DFT results

Formula	Symmetry	Case	Theory	Remark	Result
Mo2W2S5Se3	Cm, No. 8	vanadium on the Mo site (next to 3 S and 3 Se), 1 in every 4 substituted	r2SCAN+D3(BJ)-ATM	doubtful: the moment doesn't fit the electron count, so bands are partly filled on this k-mesh	total spin moment ms of the cell 0.684 μ_B; highest spin magnetic moment among all atomic sites 0.478 μ_B
Ga3InTeS3	P3m1, No. 156	Zn on the Ga site (Zn_Ga) (site 1 of 3), 1 in every 12 substituted	r2SCAN+D3(BJ)	doubtful	total spin moment ms of the cell 0.317 μ_B; highest spin magnetic moment among all atomic sites 0.029 μ_B
Mg2FeTaO6 (magnesium iron tantalum oxide)	R3, No. 146	neutral Ta antisite on the Fe site (Ta_Fe), supercell size: 40 atoms	TASK	not the ground state	total spin moment ms of the cell 13 μ_B; highest spin magnetic moment among all atomic sites 3.916 μ_B
SrCaNI	R3m	Bi substituting for Ca, 1 in 7	DFT (PBEsol)	-	total spin moment ms of the cell 1 μ_B; highest spin magnetic moment among all atomic sites 0.092 μ_B
rhombohedral BiFeO3	R3c	Mo substituting for Fe, 1 in 6	MGGAC	-	total spin moment ms of the cell 2 μ_B; highest spin magnetic moment among all atomic sites 4.069 μ_B
Rb2RhCo2S4 (rubidium rhodium cobalt sulfide)	Fmmm, No. 69	Ir on the Co site (Ir_Co), 1 in every 8 substituted	vdW-DF-cx	-	total spin moment ms of the cell 11.95 μ_B; highest spin magnetic moment among all atomic sites 1.099 μ_B
NaC4N3	P-1	B substituting for C (site 2 of 4), 6.25% B	r2SCAN meta-GGA	-	total spin moment ms of the cell 1 μ_B; highest spin magnetic moment among all atomic sites 0.228 μ_B
SrBiO2Br	P21/m	Ti substituting for Bi, 1 in 6	r2SCAN meta-GGA	-	total spin moment ms of the cell 1 μ_B; highest spin magnetic moment among all atomic sites 0.526 μ_B
Li2PtF6 (lithium hexafluoroplatinate(IV))	P42/mnm, No. 136	neutral Pt-site vacancy (V_Pt), supercell size: 36 atoms	DD-PBE0	-	total spin moment ms of the cell 4 μ_B; highest spin magnetic moment among all atomic sites 0.679 μ_B
MgZnHfO4 (magnesium zinc hafnium oxide)	Imma, No. 74	neutral Zn antisite on the Hf site (Zn_Hf), supercell size: 28 atoms	r2SCAN meta-GGA	-	total spin moment ms of the cell 2 μ_B; highest spin magnetic moment among all atomic sites 0.275 μ_B
Ca3InN3	P63/m	neutral In vacancy, 28-atom cell	r2SCAN meta-GGA	-	total spin moment ms of the cell 3 μ_B
CuZn2P2O8	P-1	neutral Zn vacancy, 26-atom cell	LDA+U	-	total spin moment ms of the cell 0.000 μ_B; highest spin magnetic moment among all atomic sites 0.033 μ_B
MgTi	P4/nmm	Mn substituting for Mg, 1 in 18	HSE06 hybrid DFT	doubtful	total spin moment ms of the cell 2.434 μ_B
Ga5AlN6 (gallium aluminum nitride)	Pm, No. 6	neutral Ga-site vacancy (V_Ga) (site 1 of 5), supercell size: 24 atoms	r2SCAN meta-GGA	-	total spin moment ms of the cell 3 μ_B; highest spin magnetic moment among all atomic sites 0.638 μ_B
BiSrBaSbO6	R3, No. 146	Pb on the Bi site (Pb_Bi), 1 in every 4 substituted	DFT (PBEsol)	doubtful	total spin moment ms of the cell 0.408 μ_B; highest spin magnetic moment among all atomic sites 0.067 μ_B
Ca2MnI6 (calcium manganese iodide)	-	Co on the Mn site (Co_Mn) in a sheet, 1 in every 4 substituted	r2SCAN meta-GGA	-	total spin moment ms of the cell 18 μ_B; highest spin magnetic moment among all atomic sites 4.666 μ_B
Ga6In2N7As	P3m1, No. 156	neutral N-site vacancy (V_N) (site 4 of 7), supercell size: 48 atoms	WC	doubtful	total spin moment ms of the cell 0.001 μ_B; highest spin magnetic moment among all atomic sites 0.000 μ_B
CuSiF6 (cupric hexafluorosilicate)	P-1, No. 2	O on the F site (O_F) (site 1 of 3), 16.7% O doping	DFT (PBEsol)	-	total spin moment ms of the cell 2 μ_B; highest spin magnetic moment among all atomic sites 0.823 μ_B
V2AgNaO4F4	P2/c, No. 13	Zn on the Ag site (Zn_Ag), 1 in every 4 substituted	r2SCAN meta-GGA	-	total spin moment ms of the cell 1 μ_B; highest spin magnetic moment among all atomic sites 0.372 μ_B
CsBrF6 (caesium hexafluorobromate)	R-3m, No. 166	Te on the Br site (Te_Br), 1 in every 4 substituted	revTPSS	-	total spin moment ms of the cell 1 μ_B; highest spin magnetic moment among all atomic sites 0.220 μ_B
Ruddlesden–Popper SRO327	Ccce, No. 68	Sb on the Ru site (Sb_Ru), 1 in every 8 substituted	HSE12s	-	total spin moment ms of the cell 13 μ_B; highest spin magnetic moment among all atomic sites 1.328 μ_B
Cd5HgTe6	R3	neutral Cd vacancy (site 2 of 3), 24-atom cell	r2SCAN+rVV10	doubtful: the moment doesn't fit the electron count, so bands are partly filled on this k-mesh	total spin moment ms of the cell 1.179 μ_B; highest spin magnetic moment among all atomic sites 0.149 μ_B
ScTl2InBr6 (scandium thallium indium bromide)	R3, No. 146	S on the Br site (S_Br) (site 2 of 2), 1 in every 18 substituted	DFT (PBEsol)	-	total spin moment ms of the cell 1 μ_B; highest spin magnetic moment among all atomic sites 0.225 μ_B
Mg2Cd4S3Se3	P2/m	neutral F interstitial, 24-atom cell	mBEEF	-	total spin moment ms of the cell 1.001 μ_B; highest spin magnetic moment among all atomic sites 0.301 μ_B